Mg2ZnAl in Amm2 by PET-OMat-S (machine-learned potential) → frequency of the lowest Γ-point optical mode (negative values denote imaginary frequencies) 88.44 cm-1
YAG in Ia-3d, No. 230, lattice fixed to that of Y3Fe5O12 by SevenNet-0 (machine-learned potential) → frequency of the lowest Γ-point optical mode (negative values denote imaginary frequencies) 49.97 cm-1
rubidium magnesium silver telluride RbMgAgTe2 in I-4m2, No. 119 by GGA-PBEsol → frequency of the lowest Γ-point optical mode (negative values denote imaginary frequencies) 47.20 cm-1, direction-averaged optical dielectric constant 6.415, orientationally averaged refractive index in the long-wavelength limit 2.533
gallium aluminum arsenide Ga2AlAs3 in I-4m2, No. 119, (001) in-plane biaxial strain of +2.4%, no out-of-plane cell relaxation by PET-OMat-S (machine-learned potential) → frequency of the lowest Γ-point optical mode (negative values denote imaginary frequencies) 75.87 cm-1
CoNi3Cu2 intermetallic in P-3m1, No. 164 by PET-OMat-S (machine-learned potential) → frequency of the lowest Γ-point optical mode (negative values denote imaginary frequencies) 111.2 cm-1
Al7NSb6 in I-4m2, No. 119 by GGA-PBEsol → frequency of the lowest Γ-point optical mode (negative values denote imaginary frequencies) -98.68 cm-1
B2Al4N3As3 in P3m1, No. 156 by PET-OMat-S (machine-learned potential) → frequency of the lowest Γ-point optical mode (negative values denote imaginary frequencies) -103.3 cm-1
ZrV3Rh12 intermetallic in Im-3m, No. 229 by PET-MAD-S 1.6 (machine-learned potential) → frequency of the lowest Γ-point optical mode (negative values denote imaginary frequencies) 99.16 cm-1
SrMg6Al2 intermetallic in P4/mmm, No. 123 by PET-OMAD-S (machine-learned potential) → frequency of the lowest Γ-point optical mode (negative values denote imaginary frequencies) 100.5 cm-1
Cr6WSi in Pm-3 by HSE → frequency of the lowest Γ-point optical mode (negative values denote imaginary frequencies) 153.6 cm-1
Cu2CaAsSb in P3m1, No. 156 by r²SCAN → frequency of the lowest Γ-point optical mode (negative values denote imaginary frequencies) 64.81 cm-1
Ti3Ru4Ir2Al3 intermetallic in P-3m1, No. 164 by MACE-MPA-0 (machine-learned potential) → frequency of the lowest Γ-point optical mode (negative values denote imaginary frequencies) 98.82 cm-1